ScZrAs<sub>2</sub> in R-3m, spin-orbit: if heavy
functional: DFT (r2SCAN)
ρ(300 K) for 8 nm × 8 nm wire (r2SCAN, SOC-corrected where applicable): 41.4 micro-ohm cm

Cu2Ag3 in P4/nmm
functional: DFT (r2SCAN)
ρ(300 K) for 8 nm × 8 nm wire (r2SCAN, SOC-corrected where applicable): 10.4 micro-ohm cm
Drude relaxation time at 300 K (r2SCAN, with any spin-orbit correction): 23.4 fs
r2SCAN Ziman electron-phonon resistivity at 77 K, SOC-corrected where applicable: 0.54 micro-ohm cm
ħω_p (r2SCAN, incl. any SOC correction): 8.71 eV
temperature coefficient of the phonon-limited resistivity at 300 K (r2SCAN, with any spin-orbit correction): 0.349 % per K
electrical resistivity anisotropy ratio (max/min): 1.03

Ca2AgSi3 in Fmmm
functional: DFT (r2SCAN)
ρ(300 K) for 8 nm × 8 nm wire (r2SCAN, SOC-corrected where applicable): 85.7 micro-ohm cm
Drude relaxation time at 300 K (r2SCAN, with any spin-orbit correction): 28.2 fs
r2SCAN Ziman electron-phonon resistivity at 77 K, SOC-corrected where applicable: 6.33 micro-ohm cm
ħω_p (r2SCAN, incl. any SOC correction): 1.93 eV
temperature coefficient of resistivity (TCR) due to electron-phonon scattering at 300 K: 0.383 % per K
resistivity anisotropy ρ<sub>max</sub>/ρ<sub>min</sub> (r2SCAN, with any spin-orbit correction): 2.38

Zr4Cu3 in I4/mmm
functional: DFT (r2SCAN)
ρ(300 K) for 8 nm × 8 nm wire (r2SCAN, SOC-corrected where applicable): 46.0 micro-ohm cm
Drude relaxation time at 300 K (r2SCAN, with any spin-orbit correction): 7.9 fs
r2SCAN Ziman electron-phonon resistivity at 77 K, SOC-corrected where applicable: 7.48 micro-ohm cm
ħω_p (r2SCAN, incl. any SOC correction): 3.92 eV
temperature coefficient of the phonon-limited resistivity at 300 K (r2SCAN, with any spin-orbit correction): 0.352 % per K
electrical resistivity anisotropy ratio (max/min): 1.73

AlTi<sub>3</sub>N<sub>4</sub> in Pm-3m
functional: DFT (r2SCAN)
ρ(300 K) for 8 nm × 8 nm wire (r2SCAN, SOC-corrected where applicable): 28.3 micro-ohm cm
Drude relaxation time at 300 K (r2SCAN, with any spin-orbit correction): 5.1 fs
r2SCAN Ziman electron-phonon resistivity at 77 K, SOC-corrected where applicable: 1.99 micro-ohm cm
ħω_p (r2SCAN, incl. any SOC correction): 6.72 eV
temperature coefficient of the phonon-limited resistivity at 300 K (r2SCAN, with any spin-orbit correction): 0.417 % per K
resistivity anisotropy ρ<sub>max</sub>/ρ<sub>min</sub> (r2SCAN, with any spin-orbit correction): 1.00

La<sub>3</sub>V<sub>2</sub>N<sub>6</sub> in I4/mmm
functional: DFT (r2SCAN)
ρ(300 K) for 8 nm × 8 nm wire (r2SCAN, SOC-corrected where applicable): 64.9 micro-ohm cm
Drude relaxation time at 300 K (r2SCAN, with any spin-orbit correction): 9.8 fs
r2SCAN Ziman electron-phonon resistivity at 77 K, SOC-corrected where applicable: 6.41 micro-ohm cm
ħω_p (r2SCAN, incl. any SOC correction): 2.60 eV
temperature coefficient of resistivity (TCR) due to electron-phonon scattering at 300 K: 0.439 % per K
resistivity anisotropy ρ<sub>max</sub>/ρ<sub>min</sub> (r2SCAN, with any spin-orbit correction): 19.47

Dy<sub>3</sub>CuO in Cmcm
functional: DFT (r2SCAN)
ρ(300 K) for 8 nm × 8 nm wire (r2SCAN, SOC-corrected where applicable): 64.6 micro-ohm cm
Drude relaxation time at 300 K (r2SCAN, with any spin-orbit correction): 9.6 fs
r2SCAN Ziman electron-phonon resistivity at 77 K, SOC-corrected where applicable: 12.36 micro-ohm cm
intraband plasma energy at the r2SCAN level: 2.78 eV
temperature coefficient of the phonon-limited resistivity at 300 K (r2SCAN, with any spin-orbit correction): 0.354 % per K
resistivity anisotropy ρ<sub>max</sub>/ρ<sub>min</sub> (r2SCAN, with any spin-orbit correction): 2.36

La<sub>2</sub>NiSi in Amm2
functional: DFT (r2SCAN)
ρ(300 K) for 8 nm × 8 nm wire (r2SCAN, SOC-corrected where applicable): 228.9 micro-ohm cm
Drude relaxation time at 300 K (r2SCAN, with any spin-orbit correction): 4.5 fs
r2SCAN Ziman electron-phonon resistivity at 77 K, SOC-corrected where applicable: 54.46 micro-ohm cm
ħω_p (r2SCAN, incl. any SOC correction): 2.12 eV
temperature coefficient of resistivity (TCR) due to electron-phonon scattering at 300 K: 0.342 % per K
resistivity anisotropy ρ<sub>max</sub>/ρ<sub>min</sub> (r2SCAN, with any spin-orbit correction): 1.49

Ni<sub>7</sub>Zn<sub>2</sub>Ga<sub>3</sub> in Fmmm
functional: DFT (r2SCAN)
ρ(300 K) for 8 nm × 8 nm wire (r2SCAN, SOC-corrected where applicable): 13.8 micro-ohm cm
Drude relaxation time at 300 K (r2SCAN, with any spin-orbit correction): 23.1 fs
phonon-limited electrical resistivity at 77 K from the Ziman formula: 1.32 micro-ohm cm
ħω_p (r2SCAN, incl. any SOC correction): 4.96 eV
temperature coefficient of the phonon-limited resistivity at 300 K (r2SCAN, with any spin-orbit correction): 0.363 % per K
resistivity anisotropy ρ<sub>max</sub>/ρ<sub>min</sub> (r2SCAN, with any spin-orbit correction): 2.33

perovskite Sc<sub>3</sub>AlN
functional: DFT (r2SCAN)
ρ(300 K) for 8 nm × 8 nm wire (r2SCAN, SOC-corrected where applicable): 55.0 micro-ohm cm
Drude relaxation time at 300 K (r2SCAN, with any spin-orbit correction): 22.6 fs
phonon-limited electrical resistivity at 77 K from the Ziman formula: 1.73 micro-ohm cm
ħω_p (r2SCAN, incl. any SOC correction): 3.10 eV
temperature coefficient of the phonon-limited resistivity at 300 K (r2SCAN, with any spin-orbit correction): 0.418 % per K
resistivity anisotropy ρ<sub>max</sub>/ρ<sub>min</sub> (r2SCAN, with any spin-orbit correction): 1.00

Cu<sub>5</sub>Ge in R32
functional: DFT (r2SCAN)
ρ(300 K) for 8 nm × 8 nm wire (r2SCAN, SOC-corrected where applicable): 20.0 micro-ohm cm
Drude relaxation time at 300 K (r2SCAN, with any spin-orbit correction): 13.3 fs
r2SCAN Ziman electron-phonon resistivity at 77 K, SOC-corrected where applicable: 1.53 micro-ohm cm
ħω_p (r2SCAN, incl. any SOC correction): 6.38 eV
temperature coefficient of the phonon-limited resistivity at 300 K (r2SCAN, with any spin-orbit correction): 0.356 % per K
resistivity anisotropy ρ<sub>max</sub>/ρ<sub>min</sub> (r2SCAN, with any spin-orbit correction): 1.11

Sc<sub>4</sub>ZrN<sub>4</sub> in I4/m
functional: DFT (r2SCAN)
ρ(300 K) for 8 nm × 8 nm wire (r2SCAN, SOC-corrected where applicable): 47.7 micro-ohm cm
Drude relaxation time at 300 K (r2SCAN, with any spin-orbit correction): 16.3 fs
r2SCAN Ziman electron-phonon resistivity at 77 K, SOC-corrected where applicable: 1.32 micro-ohm cm
ħω_p (r2SCAN, incl. any SOC correction): 3.33 eV
temperature coefficient of the phonon-limited resistivity at 300 K (r2SCAN, with any spin-orbit correction): 0.485 % per K
resistivity anisotropy ρ<sub>max</sub>/ρ<sub>min</sub> (r2SCAN, with any spin-orbit correction): 1.65

TiGe in Pnma
functional: DFT (r2SCAN)
ρ(300 K) for 8 nm × 8 nm wire (r2SCAN, SOC-corrected where applicable): 72.0 micro-ohm cm
Drude relaxation time at 300 K (r2SCAN, with any spin-orbit correction): 42.3 fs
r2SCAN Ziman electron-phonon resistivity at 77 K, SOC-corrected where applicable: 3.40 micro-ohm cm
ħω_p (r2SCAN, incl. any SOC correction): 1.96 eV
temperature coefficient of resistivity (TCR) due to electron-phonon scattering at 300 K: 0.386 % per K
resistivity anisotropy ρ<sub>max</sub>/ρ<sub>min</sub> (r2SCAN, with any spin-orbit correction): 1.11

antiperovskite Sc<sub>3</sub>InN
functional: DFT (r2SCAN)
ρ(300 K) for 8 nm × 8 nm wire (r2SCAN, SOC-corrected where applicable): 49.0 micro-ohm cm
Drude relaxation time at 300 K (r2SCAN, with any spin-orbit correction): 25.9 fs
r2SCAN Ziman electron-phonon resistivity at 77 K, SOC-corrected where applicable: 1.60 micro-ohm cm
ħω_p (r2SCAN, incl. any SOC correction): 2.97 eV
temperature coefficient of the phonon-limited resistivity at 300 K (r2SCAN, with any spin-orbit correction): 0.423 % per K
resistivity anisotropy ρ<sub>max</sub>/ρ<sub>min</sub> (r2SCAN, with any spin-orbit correction): 1.00

Nb<sub>2</sub>BC in Cmcm
functional: DFT (r2SCAN)
ρ(300 K) for 8 nm × 8 nm wire (r2SCAN, SOC-corrected where applicable): 37.7 micro-ohm cm
Drude relaxation time at 300 K (r2SCAN, with any spin-orbit correction): 7.5 fs
r2SCAN Ziman electron-phonon resistivity at 77 K, SOC-corrected where applicable: 3.31 micro-ohm cm
ħω_p (r2SCAN, incl. any SOC correction): 4.78 eV
temperature coefficient of the phonon-limited resistivity at 300 K (r2SCAN, with any spin-orbit correction): 0.414 % per K
resistivity anisotropy ρ<sub>max</sub>/ρ<sub>min</sub> (r2SCAN, with any spin-orbit correction): 1.32

Ni2AlSi3 in P-4m2, spin-orbit: if heavy
functional: DFT (r2SCAN)
ρ(300 K) for 8 nm × 8 nm wire (r2SCAN, SOC-corrected where applicable): 18.9 micro-ohm cm

Sc<sub>2</sub>CuSe in Cmcm
functional: DFT (r2SCAN)
ρ(300 K) for 8 nm × 8 nm wire (r2SCAN, SOC-corrected where applicable): 38.8 micro-ohm cm
Drude relaxation time at 300 K (r2SCAN, with any spin-orbit correction): 11.1 fs
r2SCAN Ziman electron-phonon resistivity at 77 K, SOC-corrected where applicable: 7.43 micro-ohm cm
ħω_p (r2SCAN, incl. any SOC correction): 3.13 eV
temperature coefficient of the phonon-limited resistivity at 300 K (r2SCAN, with any spin-orbit correction): 0.359 % per K
resistivity anisotropy ρ<sub>max</sub>/ρ<sub>min</sub> (r2SCAN, with any spin-orbit correction): 4.27

Zr<sub>4</sub>N in P2/m, spin-orbit: if heavy
functional: DFT (r2SCAN)
ρ(300 K) for 8 nm × 8 nm wire (r2SCAN, SOC-corrected where applicable): 70.4 micro-ohm cm

Ti3Al2O in P4132
functional: DFT (r2SCAN)
ρ(300 K) for 8 nm × 8 nm wire (r2SCAN, SOC-corrected where applicable): 156.1 micro-ohm cm
τ<sub>Drude</sub>(300 K): 18.5 fs
r2SCAN Ziman electron-phonon resistivity at 77 K, SOC-corrected where applicable: 7.54 micro-ohm cm
intraband plasma energy at the r2SCAN level: 1.58 eV
temperature coefficient of the phonon-limited resistivity at 300 K (r2SCAN, with any spin-orbit correction): 0.419 % per K
resistivity anisotropy ρ<sub>max</sub>/ρ<sub>min</sub> (r2SCAN, with any spin-orbit correction): 1.00

Y<sub>3</sub>Ti<sub>2</sub>N<sub>4</sub> in C2/m
functional: DFT (r2SCAN)
ρ(300 K) for 8 nm × 8 nm wire (r2SCAN, SOC-corrected where applicable): 60.0 micro-ohm cm
Drude relaxation time at 300 K (r2SCAN, with any spin-orbit correction): 12.9 fs
r2SCAN Ziman electron-phonon resistivity at 77 K, SOC-corrected where applicable: 3.81 micro-ohm cm
ħω_p (r2SCAN, incl. any SOC correction): 2.64 eV
temperature coefficient of the phonon-limited resistivity at 300 K (r2SCAN, with any spin-orbit correction): 0.442 % per K
resistivity anisotropy ρ<sub>max</sub>/ρ<sub>min</sub> (r2SCAN, with any spin-orbit correction): 2.35

L12 Ni3Ge in Pm-3m
functional: DFT (r2SCAN)
ρ(300 K) for 8 nm × 8 nm wire (r2SCAN, SOC-corrected where applicable): 67.1 micro-ohm cm
Drude relaxation time at 300 K (r2SCAN, with any spin-orbit correction): 35.6 fs
phonon-limited electrical resistivity at 77 K from the Ziman formula: 5.54 micro-ohm cm
ħω_p (r2SCAN, incl. any SOC correction): 1.91 eV
temperature coefficient of the phonon-limited resistivity at 300 K (r2SCAN, with any spin-orbit correction): 0.366 % per K
resistivity anisotropy ρ<sub>max</sub>/ρ<sub>min</sub> (r2SCAN, with any spin-orbit correction): 1.00

SrZn<sub>5</sub> in P6/mmm
functional: DFT (r2SCAN)
ρ(300 K) for 8 nm × 8 nm wire (r2SCAN, SOC-corrected where applicable): 18.7 micro-ohm cm
τ<sub>Drude</sub>(300 K): 8.8 fs
r2SCAN Ziman electron-phonon resistivity at 77 K, SOC-corrected where applicable: 2.89 micro-ohm cm
intraband plasma energy at the r2SCAN level: 6.05 eV
temperature coefficient of the phonon-limited resistivity at 300 K (r2SCAN, with any spin-orbit correction): 0.349 % per K
resistivity anisotropy ρ<sub>max</sub>/ρ<sub>min</sub> (r2SCAN, with any spin-orbit correction): 1.62

TiMoAs<sub>2</sub> in P2<sub>1</sub>/m, spin-orbit: if heavy
functional: DFT (r2SCAN)
ρ(300 K) for 8 nm × 8 nm wire (r2SCAN, SOC-corrected where applicable): 111.4 micro-ohm cm

Zr<sub>2</sub>MoIn in P4/mmm
functional: DFT (r2SCAN)
ρ(300 K) for 8 nm × 8 nm wire (r2SCAN, SOC-corrected where applicable): 45.1 micro-ohm cm
Drude relaxation time at 300 K (r2SCAN, with any spin-orbit correction): 9.2 fs
phonon-limited electrical resistivity at 77 K from the Ziman formula: 6.11 micro-ohm cm
ħω_p (r2SCAN, incl. any SOC correction): 3.89 eV
temperature coefficient of the phonon-limited resistivity at 300 K (r2SCAN, with any spin-orbit correction): 0.355 % per K
resistivity anisotropy ρ<sub>max</sub>/ρ<sub>min</sub> (r2SCAN, with any spin-orbit correction): 1.74

Ti<sub>2</sub>AlN in P6<sub>3</sub>/mmc
functional: DFT (r2SCAN)
ρ(300 K) for 8 nm × 8 nm wire (r2SCAN, SOC-corrected where applicable): 29.0 micro-ohm cm
Drude relaxation time at 300 K (r2SCAN, with any spin-orbit correction): 17.6 fs
phonon-limited electrical resistivity at 77 K from the Ziman formula: 0.95 micro-ohm cm
ħω_p (r2SCAN, incl. any SOC correction): 3.94 eV
temperature coefficient of the phonon-limited resistivity at 300 K (r2SCAN, with any spin-orbit correction): 0.456 % per K
resistivity anisotropy ρ<sub>max</sub>/ρ<sub>min</sub> (r2SCAN, with any spin-orbit correction): 1.51

CaNi<sub>2</sub>Si in P6<sub>3</sub>/mmc
functional: DFT (r2SCAN)
ρ(300 K) for 8 nm × 8 nm wire (r2SCAN, SOC-corrected where applicable): 14.9 micro-ohm cm
Drude relaxation time at 300 K (r2SCAN, with any spin-orbit correction): 13.4 fs
r2SCAN Ziman electron-phonon resistivity at 77 K, SOC-corrected where applicable: 1.55 micro-ohm cm
ħω_p (r2SCAN, incl. any SOC correction): 5.60 eV
temperature coefficient of the phonon-limited resistivity at 300 K (r2SCAN, with any spin-orbit correction): 0.374 % per K
resistivity anisotropy ρ<sub>max</sub>/ρ<sub>min</sub> (r2SCAN, with any spin-orbit correction): 5.93

ZrSiTe in P4/nmm
functional: the Boltzmann equation for a metal (on r2SCAN's electron-phonon coupling, with PBEsol's spin-orbit correction)
ρ(300 K) for 8 nm × 8 nm wire (r2SCAN, SOC-corrected where applicable): 42.4 micro-ohm cm
Drude relaxation time at 300 K (r2SCAN, with any spin-orbit correction): 23.2 fs
electrical resistivity anisotropy ratio (max/min): 13.29
electrical resistivity due to phonon scattering at 300 K along the least resistive direction: 16.89 micro-ohm cm

Ti<sub>3</sub>Cu<sub>4</sub>Ga<sub>4</sub> in Immm, spin-orbit: if heavy
functional: DFT (r2SCAN)
ρ(300 K) for 8 nm × 8 nm wire (r2SCAN, SOC-corrected where applicable): 50.0 micro-ohm cm

Ti4GeN2 in Cmcm
functional: DFT (r2SCAN)
ρ(300 K) for 8 nm × 8 nm wire (r2SCAN, SOC-corrected where applicable): 37.5 micro-ohm cm
Drude relaxation time at 300 K (r2SCAN, with any spin-orbit correction): 13.1 fs
r2SCAN Ziman electron-phonon resistivity at 77 K, SOC-corrected where applicable: 3.46 micro-ohm cm
ħω_p (r2SCAN, incl. any SOC correction): 2.93 eV
temperature coefficient of the phonon-limited resistivity at 300 K (r2SCAN, with any spin-orbit correction): 0.431 % per K
electrical resistivity anisotropy ratio (max/min): 2.95

Ti<sub>5</sub>Rh<sub>6</sub>Cu in Immm
functional: DFT (r2SCAN)
ρ(300 K) for 8 nm × 8 nm wire (r2SCAN, SOC-corrected where applicable): 50.0 micro-ohm cm
Drude relaxation time at 300 K (r2SCAN, with any spin-orbit correction): 4.5 fs
r2SCAN Ziman electron-phonon resistivity at 77 K, SOC-corrected where applicable: 18.84 micro-ohm cm
ħω_p (r2SCAN, incl. any SOC correction): 3.42 eV
temperature coefficient of resistivity (TCR) due to electron-phonon scattering at 300 K: 0.348 % per K
resistivity anisotropy ρ<sub>max</sub>/ρ<sub>min</sub> (r2SCAN, with any spin-orbit correction): 4.55

Nb<sub>2</sub>CP MAX phase
functional: DFT (r2SCAN)
ρ(300 K) for 8 nm × 8 nm wire (r2SCAN, SOC-corrected where applicable): 29.4 micro-ohm cm
Drude relaxation time at 300 K (r2SCAN, with any spin-orbit correction): 10.2 fs
r2SCAN Ziman electron-phonon resistivity at 77 K, SOC-corrected where applicable: 1.66 micro-ohm cm
ħω_p (r2SCAN, incl. any SOC correction): 5.13 eV
temperature coefficient of the phonon-limited resistivity at 300 K (r2SCAN, with any spin-orbit correction): 0.424 % per K
resistivity anisotropy ρ<sub>max</sub>/ρ<sub>min</sub> (r2SCAN, with any spin-orbit correction): 1.17

ScZr<sub>4</sub>N<sub>4</sub> in C2/m, spin-orbit: if heavy
functional: DFT (r2SCAN)
ρ(300 K) for 8 nm × 8 nm wire (r2SCAN, SOC-corrected where applicable): 52.0 micro-ohm cm